Calculated properties

Q: What does DFT-r2SCAN give for a substitutional Sb impurity at the Mg site in MgB2GeO6 (R-3, rhombohedral) (Sb doping level: 25%)?
A: The a-axis length is 4.646 angstrom, the lattice parameter c is 14.86 angstrom, the average bond length at the dopant site (6 nearest neighbors) is 2.274 angstrom and the volume change per atom is 6.470 %.

Q: What does r²SCAN+SOC give for V9W (P21/m, monoclinic)?
A: The density of states within about 0.4 eV of the Fermi energy is 1.442 states/eV per atom.

Q: What does DFT-PBEsol give for a substitutional Mn impurity at the Ti site in LiNbO3-type magnesium metatitanate (sublattice concentration 1/8)?
A: The total magnetization of the cell is 3 μB and the largest atomic spin magnetic moment is 2.452 μB.

Q: What does vdW-DF2 give for ZrCoGe (P4/nmm, tetragonal)?
A: The density of states within about 0.2 eV of the Fermi energy is 0.953 states/eV per atom, the arithmetic mean of the Voigt and Reuss shear moduli is 65.16 GPa, the Hill Young's modulus E_H is 166.1 GPa, the elastic modulus C11 is 180.3 GPa, the elastic modulus C12 is 92.33 GPa and the elastic modulus C13 is 81.49 GPa.

Task: estimate the PBEsol+SOC result for the (100) surface of EuHBr (P4/nmm) (4.1 Å film).
Answer: electron affinity χ 2.96 eV

Q: What does DFT-HSE06 give for the (110) surface of MgSc5Ni4 (P4/mmm) (8.9 Å film)?
A: The WF is 3.40 eV.

Task: estimate the DFT-HSE06 result for ordered Ba0.875Ca0.125Pb2 (Pm, monoclinic).
Answer: E_form -0.52 eV atom⁻¹

Q: What does DFT-r2SCAN give for neutral O in an interstitial position in cubic Laves phase ytterbium dialuminide (24-site supercell, μ_Yb at the Yb-rich limit) (remark: doubtful)?
A: The formation enthalpy is -3.82 eV.

Q: What does DFT-PBEsol give for HfFe4Pt (F-43m, cubic)?
A: The a-axis length is 6.752 angstrom.

Q: What does DFT (LDA) give for FeCo6Ga5 (010) (Cmmm, orthorhombic) (6.0 Å thick layer)?
A: The theoretical band-gap energy is 0.00 eV.

Q: What does BEEF-vdW give for a substitutional Nb impurity at the Ta site in Ti2TaRu4Al (R3m, rhombohedral) (sublattice concentration 1/4) (remark: doubtful: it includes the strain energy of another functional's geometry)?
A: The substitutional energy is 0.29 eV.

Q: What does r²SCAN+rVV10 give for PdNiF6 (10-10) (R-3, rhombohedral) (5.7 Å thick layer)?
A: The WF is 7.86 eV.

Task: estimate the HISS result for ZrCuSn (P-6m2, hexagonal).
Answer: theoretical band-gap energy 0.00 eV

Q: What does DFT-HSE06 give for a (010) film of Pd6Cu5Ge (about 13 Å thick (on the ordered crystal's own axes), with Ag for the outermost Cu) (remark: doubtful)?
A: The density of states within about 0.2 eV of the Fermi energy is 0.166 states/eV per atom.

Task: estimate the DFT-PBEsol result for a substitutional N impurity at the O site in La5Si3O (Fmmm, orthorhombic) (sublattice concentration 1/4).
Answer: substitutional energy 3.05 eV

Task: estimate the DFT-HSE06 result for Ti3Ru2Pt (P4/mmm) (remark: doubtful: it includes the strain energy of another functional's geometry).
Answer: E_form -0.93 eV atom⁻¹

Q: What does rMS-RPBEl give for a (111)-oriented surface of Cs2UBr6 (cesium hexabromouranate(IV)) (Fm-3m, cubic) (12.7 Å thick layer)?
A: The largest atomic spin magnetic moment is 2.058 μB.

Task: estimate the MS0 result for a film with its surfaces parallel to the (10-10) planes of ordered YPt2In0.5Al0.5 (thickness ≈ 8 Å, Co substituted for the outermost Pt).
Answer: magnetization M 0.48 μB per atom

Task: estimate the rMS-RPBEl result for MnNiSe3 (0001) (R-3, rhombohedral) (10.5 Å thick layer) (remark: doubtful).
Answer: magnetization M 0.59 μB per atom

Q: What does DFT-PBEsol give for Ru substituting for Fe (next to 6 Fe and 2 Mn) in MnFe4Co2 (Fmm2) (25% Ru) (remark: doubtful)?
A: The density of states within about 0.4 eV of the Fermi energy is 1.089 states/eV per atom, the spin polarization P close to the Fermi level is -30.77 %, the total magnetization of the cell is 9.678 μB and the largest atomic spin magnetic moment is 2.618 μB.

Task: estimate the DFT-r2SCAN result for the neutral Fe vacancy in FeMnAl2 (P4/mmm, tetragonal) (cell size N_atoms = 32) (remark: doubtful).
Answer: average outward relaxation of the first-neighbor shell around the defect -0.023 angstrom and largest atomic shift in the host crystal 0.112 angstrom

Task: estimate the MS0 result for AgInHfS3 (110) (Cmcm, orthorhombic) (7.0 Å thick layer).
Answer: electron affinity χ 4.03 eV

Q: What does DFT-PBEsol give for a substitutional P impurity at the Se site in B4 magnesium selenide (sublattice concentration 1/24)?
A: The total magnetization of the cell is 1 μB and the largest atomic spin magnetic moment is 0.399 μB.

Task: estimate the DFT-PBEsol result for Ni substituting for Fe in L12 FePd3 (Pm-3m) (25% Ni).
Answer: a-axis length 3.816 angstrom, average bond length at the dopant site (12 nearest neighbors) 2.699 angstrom and volume change per atom -0.814 %

Task: estimate the DFT (LDA) result for the (100) surface of Ir3Zn7 (C2/m) (6.7 Å film).
Answer: density of states within about 0.2 eV of the Fermi energy 0.362 states/eV per atom

Task: estimate the DFT-PBEsol result for ScNiAlN (P4/nmm, tetragonal).
Answer: bulk elastic modulus 153 GPa

Task: estimate the rVV10 result for VSnS4 (Pmn21, orthorhombic).
Answer: density of states within about 0.4 eV of the Fermi energy 0.477 states/eV per atom, spin polarization P close to the Fermi level 50.87 % and largest atomic spin magnetic moment 0.752 μB

Q: What does DFT-HSE06 give for the (100) surface of TiCoGe (Pnma) (6.1 Å film)?
A: The ionization potential (IP) is 3.33 eV.

Task: estimate the DFT-PBEsol result for Au2Ni3Sn2 (R-3m, rhombohedral).
Answer: E_form -0.14 eV atom⁻¹

Q: What does DFT-PBEsol give for P substituting for Ge (next to 1 Ge, 1 Si and 2 Sn) in Sn2SiGe2 (Cm) (12.5% P)?
A: The density of states within about 0.4 eV of the Fermi energy is 0.245 states/eV per atom.

Task: estimate the LDA+SOC result for CsRbMgCrH6 (P3m1, trigonal).
Answer: magnetization M 0.20 μB per atom

Task: estimate the DFT-HSE06 result for a 2D form of RhClI2.
Answer: a-axis length 6.729 angstrom, unit cell dimension b 11.17 angstrom and thickness between the outermost atoms 2.977 angstrom